- Ge(100)-(2×1) with every dimer capped by one OH and one H, the OH groups aligned on one side of the row, F atom (bonded to Ge of the surface) of reacted NF3 (split into F2N (on Ge) and F (on Ge)), surface concentration Γ = 0.78 nm⁻²: r²SCAN+rVV10 (remark: other products may be lower) r(F_ads–Ge_surf) 1.76 Å, z − z(top heavy atom of the adsorbate-free surface) 0.2 Å